Simulation summary

Task: estimate the HSE06 with spin–orbit coupling result for BaRh2Si9 (barium rhodium silicide) [#15].
Answer: intrinsic S at room temperature along the principal axis with the smallest σ 129 μV/K, intrinsic S at T = 600 K along the principal axis with the smallest σ -5 μV/K and intrinsic S at T = 900 K along the principal axis with the smallest σ -37 μV/K